According to r2SCAN meta-GGA, Ge2Cd2SeTe3 (Pmmm) has a ρ_calc of 6.568 g cm⁻³, a mean nearest-neighbour distance of 2.931 Å, a cell length a of 4.193 Å, a lattice constant b of 5.973 Å, a lattice parameter c of 8.397 Å and an average nearest-neighbor distance at the 6-coordinate Ge site of 2.975 Å.

According to HSE06@PBE, zinc-blende gallium(III) nitride (F-43m) (at 2 GPa) has a computed minimum direct energy gap of 3.110 eV. Measurements on GaN (cubic, F-43m) at ambient pressure find a band gap of 3.23 eV (300 K).